{"formula": "gas-phase formation of Zr(CH3O)3Cl and HCl from Zr(CH3O)2Cl2 and CH3OH by protonolysis", "xc": "transition-state theory with Eckart tunneling on PBE0-D3(BJ)//ωB97X-D3(BJ)", "remark": "the same calculation in ωB97M-V missed its lab check on rates", "log10 k_HPL at 100 °C (k in cm³/molecule/s)": -16.2, "log10 k_HPL at 200 °C (k in cm³/molecule/s)": -15.9, "log10 k_HPL at 300 °C (k in cm³/molecule/s)": -15.6, "log10 k_HPL at 400 °C (k in cm³/molecule/s)": -15.5}